{"compound": "sapphire (Al₂O₃)", "system": "Ca on the Al site, charge +2, spin 3/2, about C3 symmetry, nucleus: O with 4 Al at 1.88 to 2.13 Å and 1 O at 2.14 Å, with the most spin, mean of 3 alike", "method": "HSE06", "remark": "the ground state is unsure", "Fermi contact hyperfine coupling a_iso of ¹⁷O [MHz]": -19.1, "uniaxial hyperfine constant b of the oxygen-17 nucleus (A∥ = a + 2b) [MHz]": -25.8, "nuclear quadrupole coupling constant of ¹⁷O [MHz]": -8.23, "ηQ": 0.41, "atomic spin population (Voronoi partitioning) [electrons]": 0.470, "PAW-sphere s spin population of the atom [electrons]": 0.010}
{"compound": "monoclinic HfO₂", "space_group": "P2₁/c", "system": "pair made of Sn on the Hf site and Sn on the Hf site, charge -1, spin 1/2, about C1 symmetry, nucleus: O with 2 Sn at 2.05 to 2.43 Å and 2 Hf at 2.16 to 2.22 Å, 2.43 Å from the atom with the most spin", "method": "PBEsol on HSE06 geometries", "remark": "this charge is never the stable one", "Fermi contact hyperfine coupling a_iso of ¹⁷O [MHz]": -76.1, "uniaxial hyperfine constant b of the oxygen-17 nucleus (A∥ = a + 2b) [MHz]": -4.73, "nuclear quadrupole coupling constant of ¹⁷O [MHz]": -3.46, "atomic spin population (Voronoi partitioning) [electrons]": 0.052}
{"compound": "monoclinic ZrO₂", "system": "pair made of Al on the Zr site and C on the O site, charge +2, spin 1/2, on the O site with 3 Zr at a mean 2.09 Å, about C1 symmetry, nucleus: O with 1 Al at 1.88 Å and 3 Zr at 2.19 to 2.30 Å, 2.72 Å from the atom with the most spin", "method": "DD-PBE0 on HSE06 geometries", "Fermi contact hyperfine coupling a_iso of ¹⁷O [MHz]": -7.91, "uniaxial hyperfine constant b of the oxygen-17 nucleus (A∥ = a + 2b) [MHz]": -2.23, "atomic spin population (Voronoi partitioning) [electrons]": 0.014}